Simulation summary

Calculations on orthorhombic Al<sub>5</sub>Rh<sub>6</sub>Hf (Cmmm) with r2SCAN yield a nearest neighbours (Rh–Al) of 2.58 Å and a nearest neighbours (Hf–Rh) of 2.67 Å.

Calculations on monoclinic TaCaF<sub>7</sub> (P2<sub>1</sub>/m) with r2SCAN yield a volume of 12 Å³ per atom.